First-principles data

Calculations on the point defect $\mathrm{Ge_{Ga}}$ in cubic Ti$_{6}$ZnGa in Pm$\bar{3}$, #200 (1 in 4) with r2SCAN yield a DOS within ~0.4 eV of E$_{F}$ of 1.105 states/eV per atom.
Calculations on a (110)-oriented slab of Sc$_{2}$PdCu$_{2}$ (about 12 Å thick (on the ordered crystal's own axes), with Ni for the outermost Cu) with r2SCAN yield a work function Φ of 3.52 eV.
Calculations on the neutral point defect $\mathrm{V_{Li}}$ (site 3 of 3) in monoclinic Li$_{3}$LuBr$_{6}$ in C2, #5 (30-atom cell) with r²SCAN+D4 yield a theoretical largest gap near E$_{F}$ of 4.965 eV and a theoretical electronic gap between occupied and empty levels of 0.000 eV.
Calculations on the neutral point defect $\mathrm{V_{Ag}}$ (site 1 of 3) in monoclinic YAg$_{9}$Bi$_{2}$ in C2/m, #12 (36-atom cell, from the pure elements) with r2SCAN yield a formation energy of 0.21 eV.
Calculations on the (11$\bar{2}$0) facet of rhombohedral PtNi$_{3}$ in R$\bar{3}$m, #166 (3.9 Å film) with HSE06 yield a theoretical band gap E$_{g}$ of 0.00 eV.
With PBEsol, we obtain for CoCrAs2 in Pmn21 a longitudinal sound speed in the polycrystalline material of 5.704 km s⁻¹, a transverse elastic wave velocity in the polycrystal of 3.206 km s⁻¹ and an elastic Debye temperature θ$_{D}$ of 443.4 K.
Calculations on tetragonal Ba$_{3}$In$_{2}$O$_{5}$Te in P4/mmm, #123 with r²SCAN0 yield a theoretical band gap E$_{g}$ of 1.68 eV.
Calculations on Zr substituting for Ta in Ta2PdS6 in C2/m (1 in 6) with PET-OMAD-S (machine-learned potential) (remark: doubtful: it includes the strain energy of another functional's geometry) yield a ΔE$_{sub}$ of -0.78 eV.
Calculations on MoPAs in C2/m with PBEsol yield a formation enthalpy of -0.47 eV atom⁻¹.
Calculations on the neutral point defect $\mathrm{V_{Al}}$ (site 2 of 2) in monoclinic Hf$_{4}$Ti$_{2}$Al$_{3}$C$_{3}$ in C2/c, #15 (24-atom cell) with r2SCAN yield a mean outward displacement of first-shell atoms from the defect site of 0.004 Å and a maximum atomic displacement in the host lattice of 0.219 Å.
Calculations on YZr2Ga9 in P4/mmm with LDA (remark: doubtful) yield a DOS within ~0.4 eV of E$_{F}$ of 0.381 states/eV per atom.
With r2SCAN, we obtain for the (001) surface of Ni4Al in Imma (5.9 Å film) a work function Φ of 4.31 eV.